DFT results

crystal & symmetry & functional & result \\
\hline
tetragonal Y₄Ir₃Ag intermetallic & P4/mmm, no. 123 & r²SCAN & states at Fermi level with spin-orbit coupling 0.52 per eV per atom \\
triclinic TaRh₄Pt₇ intermetallic & P-1, no. 2 & r²SCAN & states at Fermi level with spin-orbit coupling 1.20 per eV per atom; cohesive energy with spin-orbit coupling 5.65 eV/atom \\
monoclinic La₂Ce₃AcN₆ (lanthanum cerium actinium nitride) & C2/m, no. 12 & r²SCAN & states at Fermi level with spin-orbit coupling 0.59 per eV per atom \\
monoclinic RhIr₂Cu intermetallic & C2/m, no. 12 & r²SCAN & states at Fermi level with spin-orbit coupling 0.77 per eV per atom; cohesive energy with spin-orbit coupling 5.46 eV/atom \\
orthorhombic Y₂AuSi (yttrium gold silicide) & Amm2, no. 38 & r²SCAN & states at Fermi level with spin-orbit coupling 0.33 per eV per atom \\
orthorhombic Hf₃Zr₆O (hafnium zirconium oxide) & Cmc2₁, no. 36 & r²SCAN & states at Fermi level with spin-orbit coupling 0.54 per eV per atom; cohesive energy with spin-orbit coupling 6.04 eV/atom \\
rhombohedral Na₄Np₃VS₈ (sodium neptunium vanadium sulfide) & R-3m, no. 166 & r²SCAN & states at Fermi level with spin-orbit coupling 0.17 per eV per atom \\
AuGa5 & C2/m & r²SCAN & states at Fermi level with spin-orbit coupling 0.31 per eV per atom \\
Ce6PuCoSn2 & Fm-3m & r²SCAN & states at Fermi level with spin-orbit coupling 0.57 per eV per atom \\
monoclinic Ni₂FeTe₂ (nickel iron telluride) & P2₁/m, no. 11 & r²SCAN & states at Fermi level with spin-orbit coupling 0.45 per eV per atom \\
tetragonal Ag₄GaTe₅ (silver gallium telluride) & I4/m, no. 87 & r2SCAN+rVV10 & states at Fermi level with spin-orbit coupling 0.47 per eV per atom \\
monoclinic ZnIn₆Sn intermetallic & C2/m, no. 12 & r²SCAN & states at Fermi level with spin-orbit coupling 0.43 per eV per atom \\
tetragonal CoPt₆Cu intermetallic & P4/mmm, no. 123 & r²SCAN & states at Fermi level with spin-orbit coupling 0.77 per eV per atom; cohesive energy with spin-orbit coupling 5.05 eV/atom \\
trigonal Mg₂Rh₃Sb (magnesium rhodium antimonide) & P-3m1, no. 164 & r²SCAN & states at Fermi level with spin-orbit coupling 0.35 per eV per atom \\
monoclinic Ni₂Pd₃Pt₂ intermetallic & C2/m, no. 12 & r²SCAN & states at Fermi level with spin-orbit coupling 0.86 per eV per atom \\
monoclinic UTi₃S₈ (uranium titanium sulfide) & C2/m, no. 12 & r2SCAN+rVV10 & states at Fermi level with spin-orbit coupling 0.54 per eV per atom \\
LaIrAl2 & R-3m & r²SCAN & states at Fermi level with spin-orbit coupling 0.66 per eV per atom; cohesive energy with spin-orbit coupling 5.15 eV/atom \\
monoclinic CaHf₅N₆ (calcium hafnium nitride) & C2/m, no. 12 & r²SCAN & states at Fermi level with spin-orbit coupling 0.24 per eV per atom; cohesive energy with spin-orbit coupling 6.93 eV/atom \\
tetragonal Ba₂RhPt₄Sb₃ (barium rhodium platinum antimonide) & P-4m2, no. 115 & r²SCAN & states at Fermi level with spin-orbit coupling 0.60 per eV per atom \\
monoclinic Ti₄W₂In₃C₃ (titanium tungsten indium carbide) & C2/c, no. 15 & r²SCAN & states at Fermi level with spin-orbit coupling 0.39 per eV per atom \\
tetragonal Ti₄Rh₄Pt₅ intermetallic & I4/m, no. 87 & r²SCAN & states at Fermi level with spin-orbit coupling 0.53 per eV per atom; cohesive energy with spin-orbit coupling 5.85 eV/atom \\
hexagonal YAuGa intermetallic & P6₃/mmc, no. 194 & r²SCAN & states at Fermi level with spin-orbit coupling 0.40 per eV per atom \\
rhombohedral CaHf₃TiSe₈ (calcium hafnium titanium selenide) & R-3m, no. 166 & r2SCAN+rVV10 & states at Fermi level with spin-orbit coupling 0.22 per eV per atom \\
Ta4Cr9 & R-3m & r²SCAN & states at Fermi level with spin-orbit coupling 0.67 per eV per atom; cohesive energy with spin-orbit coupling 4.58 eV/atom \\
rhombohedral As1 Po2 Rb1 & R-3m, no. 166 & r2SCAN+rVV10 & states at Fermi level with spin-orbit coupling 0.004 per eV per atom \\
cubic MnNiRuSn intermetallic & F-43m, no. 216 & r²SCAN & states at Fermi level with spin-orbit coupling 0.28 per eV per atom \\
LaNi2Sn & Pmma & r²SCAN & states at Fermi level with spin-orbit coupling 0.77 per eV per atom \\
monoclinic Ca₂Pt₂In₃Sn intermetallic & Cm, no. 8 & r²SCAN & states at Fermi level with spin-orbit coupling 0.34 per eV per atom \\
tetragonal LaPd₄Sn₂ intermetallic & I4/mcm, no. 140 & r²SCAN & states at Fermi level with spin-orbit coupling 0.48 per eV per atom \\
Hf3Pd4P4 & Pm & r²SCAN & states at Fermi level with spin-orbit coupling 0.09 per eV per atom \\
rhombohedral P1 Ta2 Te2 & R-3m, no. 166 & r2SCAN+rVV10 & states at Fermi level with spin-orbit coupling 0.45 per eV per atom \\
tetragonal Y₂HfGe₂ (yttrium hafnium germanide) & P4/mbm, no. 127 & r²SCAN & states at Fermi level with spin-orbit coupling 0.62 per eV per atom \\